Simulation summary

compound  space group  system  theory  remark  result
double perovskite strontium aluminum tantalate  Fm-3m  -  HSE  -  median of the optical transition energies 11.48 eV
Ba<sub>5</sub>Bi<sub>2</sub>OSe  P4/mmm  -  r²SCAN  -  median of the optical transition energies 3.694 eV
magnesium dicarbide (MgC<sub>2</sub>)  P4<sub>2</sub>/mnm  -  GGA-PBEsol  -  median of the optical transition energies 6.369 eV
Mg<sub>2</sub>ZnCdO<sub>4</sub>  P1  P1 site ordering  HSE  -  median of the optical transition energies 10.66 eV
NaCd<sub>2</sub>InS<sub>4</sub>  Pmm2  -  B1WC  -  median of the optical transition energies 6.518 eV
pyrochlore Bi2Sn2O7  Fd-3m  +2% uniaxial strain along [110]  r²SCAN  -  median of the optical transition energies 6.483 eV; strain energy 3.196 meV per atom; σ (uniaxial, tension positive) 3.947 GPa
YbBO3  R-3c  -  rSCAN  4f levels left out  median of the optical transition energies 11.89 eV
KAlSe<sub>2</sub>  I4/mcm  (001) biaxial strain, ε = +2.4%  revTPSS  -  median of the optical transition energies 6.154 eV; strain energy 4.567 meV per atom; mean in-plane stress σ<sub>∥</sub> (positive = tensile) 1.119 GPa
Ga<sub>4</sub>Al<sub>2</sub>N<sub>5</sub>P  Cm  pressurized to 6 GPa  r²SCAN  -  median of the optical transition energies 7.290 eV
SbTeBr  P3m1  -  TM  -  median of the optical transition energies 3.229 eV
Sr<sub>2</sub>ZrPbO<sub>6</sub>  P2<sub>1</sub>/c  -  r²SCAN  -  median of the optical transition energies 7.897 eV
Sr<sub>3</sub>MoO<sub>6</sub>  C2/m  -  PBEsol+U  -  median of the optical transition energies 7.175 eV
SrN<sub>6</sub>  P2<sub>1</sub>/m  -  r²SCAN  -  median of the optical transition energies 6.177 eV
Bi<sub>2</sub>SeO<sub>6</sub>  Cmce  at the lattice parameters of Bi<sub>2</sub>TeO<sub>6</sub>  r²SCAN  -  median of the optical transition energies 6.000 eV
Na<sub>2</sub>CdBr<sub>4</sub>  Cmmm  -2.25% uniaxial strain parallel to [001]  Hartree-Fock  -  median of the optical transition energies 16.68 eV
zinc dioxide (ZnO<sub>2</sub>)  Pa-3  +1% uniaxial strain parallel to [110]  r²SCAN  -  median of the optical transition energies 10.03 eV; strain energy 0.541 meV per atom; σ (uniaxial, tension positive) 1.786 GPa
MgPb<sub>3</sub>S<sub>3</sub>Se  R3m  (0001) biaxial strain, ε = +4.5%  GGA-PBEsol  -  median of the optical transition energies 3.036 eV; strain energy 24.49 meV per atom; mean in-plane stress σ<sub>∥</sub> (positive = tensile) 3.462 GPa
Li<sub>2</sub>CuSbS<sub>4</sub>  Pc  (001) in-plane biaxial strain of +2%, no out-of-plane cell relaxation  Hartree-Fock  -  median of the optical transition energies 14.12 eV
Ag<sub>4</sub>C<sub>4</sub>N<sub>4</sub>Te<sub>3</sub>S  Pm  -  r²SCAN  -  median of the optical transition energies 5.603 eV
Pb4SSe2Te  Cmme  -  r²SCAN  -  median of the optical transition energies 2.741 eV; energy per atom referenced to the I-4m2 atomic arrangement -5.100 meV per atom
Bi<sub>2</sub>AlS<sub>4</sub>I  C2/m  (001) biaxial strain, ε = -2%  GGA-PBEsol  -  median of the optical transition energies 3.800 eV; strain energy 5.391 meV per atom; mean in-plane stress σ<sub>∥</sub> (positive = tensile) -1.680 GPa
BaAgSbO<sub>4</sub>  P-42c  -  TASK  -  median of the optical transition energies 10.17 eV
beta-MoSi2  P6222  -1% uniaxial strain along [11-20]  mTASK  -  median of the optical transition energies 3.996 eV
MgGa2Te4  Fmm2  -  HSE  -  median of the optical transition energies 4.982 eV
germanium(II) sulfide (GeS)  Pmma  -  mBEEF  doubtful  median of the optical transition energies 4.997 eV
mercuric cyanamide (HgCN<sub>2</sub>)  P2<sub>1</sub>/c  -  optPBE-vdW  -  median of the optical transition energies 5.875 eV
monosilane (SiH<sub>4</sub>)  C2/c  pressurized to 4 GPa  HSE06+BSE  -  median of the optical transition energies 7.244 eV
CsAgCdS<sub>2</sub>  I-4m2  -  rev-vdW-DF2  -  median of the optical transition energies 5.348 eV
rhombohedral CaSiF6  R-3  -  GGA-PBEsol  -  median of the optical transition energies 16.43 eV
cesium hexafluororhenate(IV) (Cs<sub>2</sub>ReF<sub>6</sub>)  P-3m1  -  GGA-PBEsol  -  median of the optical transition energies 11.96 eV
HCl3  P21/m  -  MVS  -  median of the optical transition energies 11.47 eV
Rb<sub>2</sub>CsYF<sub>6</sub>  Fm-3m  -  HSE  doubtful: two programs disagree under PBEsol  median of the optical transition energies 16.23 eV